Calculated properties

When YGa3N4 (P3m1) is calculated with r²SCAN, the ΔE$_f$ is -0.84 eV/atom. We ran r²SCAN on Al$_5$Be$_4$In$_4$LiN$_{20}$Si$_6$ (Pc) and found that its bulk modulus B$_0$ is 198 GPa. We ran r²SCAN on Co$_2$ZnZr (Fm-3m) and found that its density ρ is 8.19 g/cc, its energy above the convex hull of competing phases is 34 meV/atom, its cohesive energy E$_c$ is 4.38 eV/atom and its DOS at the Fermi level is 0.42 per eV per atom. When AgBi$_3$CaRhTi (Pmm2) is calculated with r²SCAN, the ΔE$_f$ is -0.39 eV/atom. When RuSbTe4 (P21/c) is calculated with r²SCAN+rVV10, the density ρ is 7.41 g/cc, the energy above the convex hull of competing phases is 178 meV/atom, the cohesive energy E$_c$ is 3.33 eV/atom and the DOS at the Fermi level is 0.74 per eV per atom. We ran r²SCAN+U on LiMn$_2$O$_3$ (P-1) and found that its FM stabilisation energy against the most favourable competing order is -35 meV per magnetic atom. We ran r²SCAN+rVV10 on BrHOSn (P-42$_1$c) and found that its net spin moment is 0.00 μ_B/atom. We ran r²SCAN on InO$_6$RhV (P-1) and found that its calculated minimum direct band gap is 0.33 eV.